Calculated properties

low-density non-crystalline InGaZnO<sub>4</sub> (mass density 5.24 g/cm³), O atom (bonded to 3 Zn; 2.93 Å from the defect) at an O vacancy (charge 0; the missing O was bonded to 1 In and 2 Zn; nearest metals Zn at 1.6 Å, In at 1.8 Å, Zn at 2.1 Å, Zn at 3.8 Å and In at 4.0 Å) by r2SCAN (remark: such values missed their lab check; a learned potential made the glass) -> quadrupole coupling C_Q of ¹⁷O 4.24 MHz, field-gradient asymmetry η 0.44